Calculated properties

According to DFT (PBEsol), Fe2CoSi in F-43m (on the lattice of Fe2CoGe) has a calculated band-gap energy of 0.00 eV.
According to sX-LDA, Au2Si in Cmc2_1 has a calculated band-gap energy of 0.00 eV.
At the HSE06 hybrid DFT level, In3Al2As5 in I-4m2 (on the lattice of In3Al2P5) shows a calculated band-gap energy of 1.67 eV.
According to r2SCAN+D4, CdAl4O7 in C2/c has a calculated band-gap energy of 3.86 eV.
At the HSE06 hybrid DFT level, NbPtAl2 in P4/mmm (+1.5% [001] uniaxial strain, lateral dimensions fixed) shows a calculated band-gap energy of 0.00 eV.
According to optB88-vdW, ZrNbV4 in F-43m has a calculated band-gap energy of 0.00 eV.
According to GW (G0W0 from PBE), Mg3Hf2TiIr3Al3 in Imm2 has a calculated band-gap energy of 1.43 eV.
According to optB86b-vdW, IrSnSe4 in C2/m ((100)-plane biaxial strain: -1.6%) has a calculated band-gap energy of 0.00 eV.